Computed values

CGe₅HfSi₄Sn [R3] was studied in optB86b-vdW, where its theoretical energy gap equals 0.00 eV.